Simulation summary

| compound | symmetry | case | functional | remark | result | measured |
|---|---|---|---|---|---|---|
| Ba3YFe2O9 | P-3m1 | - | vdW-DF-cx | - | N(E) within ~0.4 eV of EF 0.335 states/eV per atom; spin polarization ratio near the Fermi energy -25.61 %; maximum local spin moment 2.319 μ_B | - |
| Ru5Rh | R32 | (10-10) surface, 5.4 Å film | PBEsol | - | surface energy 3.7 J m-2 | - |
| Sn3GeSi2N8 | R3m | C substituting for N (next to 2 Si and 2 Sn), 1 in 16 | LDA | - | calculated largest energy gap near the Fermi level 0.501 eV; calculated E_LUMO − E_HOMO 0.000 eV | - |
| RhCo3 | Pm-3m | - | PBEsol | without LO-TO splitting | highest Γ-point phonon frequency 231 cm⁻¹ | - |
| W2MoAl | P42/mmc | Cd substituting for Al, 1 in 8 | PET-OMAD-S (machine-learned potential) | - | substitutional energy 2.2 eV | - |
| C3Hf2V | No. 139 | boron-for-carbon substitution (next to 2 Hf and 4 V), sublattice concentration 1/15 | HSE06 | - | substitutional energy -0.2 eV | - |
| Mo2S3Te3W | No. 8 | - | r²SCAN+D3(BJ) | - | average spacing between neighboring layers 6.573 angstrom | - |
| LaLi2NaP2 (11-20) surface | No. 164 | 8.6 Å thick layer | HSE12 | - | electron affinity 2.2 eV | - |
| SbTe | No. 164 | rhenium-for-antimony substitution (site 2 of 3), sublattice concentration 1/18 | HSE06 | doubtful | net magnetic moment of the simulation cell (spin only) 0.500 μ_B; maximum local spin moment 0.253 μ_B | - |
| TaCo6Al5 | Cmmm | neutral Co vacancy (8-fold site), 36-atom cell, from the pure elements | GAM | doubtful: it includes the strain energy of another functional's geometry | ΔEf 2.3 eV | - |
| La3NbO7 | No. 20 | strontium-for-lanthanum substitution (6-fold site), 16.7% Sr doping | HSE06 | - | calculated largest energy gap near the Fermi level 3.996 eV; calculated E_LUMO − E_HOMO 0.000 eV; net magnetic moment of the simulation cell (spin only) 1 μ_B; maximum local spin moment 0.294 μ_B | undoped La3NbO7 (phase not stated): band gap 3.9 eV (powder) |
| PRu2SiSr (100) surface | No. 107 | 6.2 Å thick layer | r²SCAN+D3(BJ)-ATM | - | work function 3.9 eV | - |
| Sc6IrAg5 | Cmmm | (010) surface, 7.1 Å film | r²SCAN+D3(BJ)+SOC | doubtful: it includes the strain energy of another functional's geometry | surface energy 1.5 J m-2 | - |
| Al3Cu3Ni2 | No. 189 | - | r2SCAN | - | N(E) within ~0.4 eV of EF 0.292 states/eV per atom | - |
| Al3V2 | - | (100)-cut slab, approx. thickness: 9 Å, orientation: {310} (parent cubic basis) | PBEsol | - | cell parameter a 3.903 angstrom; unit-cell edge length b 6.017 angstrom; avg. NN distance rNN 2.539 angstrom; thickness t measured between outermost atomic centres 7.663 angstrom | - |
| Co2Cu2In3Sb3 | No. 156 | gallium-for-cobalt substitution (next to 1 Cu, 1 In and 6 Sb), sublattice concentration 1/6 | BLYP | - | N(E) within ~0.4 eV of EF 0.513 states/eV per atom | - |
| GeHgRb2Se4 (100) surface | No. 82 | 7.7 Å thick layer | HSE06 | - | electron affinity 3.4 eV | - |
| Bi2NbSi2Zr | No. 99 | - | PBEsol | - | V/N 20 Å3/atom | - |
| Al2Ga3Y | No. 164 | neutral yttrium vacancy, 36-atom supercell, elemental reference states | r²SCAN-L | doubtful: it includes the strain energy of another functional's geometry | ΔEf 3.3 eV | - |
| IrLa4Ru (100) surface | No. 65 | 14.1 Å thick layer | HISS+SOC | - | calculated band gap 0.0 eV | - |
| SeSn (110) surface | No. 139 | 12.1 Å thick layer | HSE06 | - | calculated band gap 0.4 eV | bulk SeSn (orthorhombic, Pnma): band gap 0.9 eV |
| HfSiTi | - | (101)-cut slab, with a thickness of about 10 Å, orientation given in the ordered crystal's own axes | PBEsol | - | work function 3.2 eV | - |
| CoNi2Zn (100) surface | No. 139 | 7.1 Å thick layer | r²SCAN+rVV10 | - | N(E) within ~0.2 eV of EF 0.691 states/eV per atom; maximum local spin moment 2.049 μ_B | - |
| Ba2OP2Sr2 (100) surface | No. 139 | 4.8 Å thick layer | sX-LDA | - | E_vac − E_VBM 2.5 eV | - |
| MoN2Zn (11-20) surface | No. 186 | 7.2 Å thick layer | SG4 | - | E_vac − E_VBM 3.8 eV | - |
| Hf2N5TiZr2 (110) surface | No. 107 | 6.7 Å thick layer | HSE06 | - | work function 2.1 eV | - |
| AgAlTe2 | I-42d | Hf substituting for Al, 1 in 10 | r²SCAN50 | - | calculated E_LUMO − E_HOMO 3.694 eV; net magnetic moment of the simulation cell (spin only) 1 μ_B; maximum local spin moment 0.686 μ_B | - |
| Al2ScSi (100) surface | No. 119 | 9.7 Å thick layer | HISS | - | work function 3.9 eV | - |
| BeTe2Zn | No. 31 | - | PBEsol | - | ⟨ε∞⟩ 8.271; n_avg (long-wavelength limit, mean over directions) 2.876 | - |
| AsGa3InP3 | No. 160 | neutral arsenic antisite on the indium site, 32-atom supercell, elemental reference states | PET-OMAD-S (machine-learned potential) | - | ΔEf 1.0 eV | - |
| Ga4ScV2 (101) surface | No. 139 | 12.0 Å thick layer | WC | - | work function 4.7 eV | - |
| HfTiGe4 | C2/m | (110) surface, 5.9 Å film | PET-OMat-S (machine-learned potential) | - | surface energy 1.0 J m-2 | - |